First-principles data

| crystal | space group | method | result |
|---|---|---|---|
| Sc₂Zn₅Zr | I4/mmm, no. 139 | DFT-r2SCAN | unscreened plasma energy of free electrons 2.89 eV; least unscreened plasma energy over polarisations 2.69 eV; lowest plasmon 14.02 eV; sunlight absorbed by an opaque piece 45 %; daylight through a 10 nm film 24 %; width of hyperbolic range 0.00 eV |
| Ga₄MnO₈ | C2/m, no. 12 | DFT-HSE06 | calculated least direct gap 3.50 eV |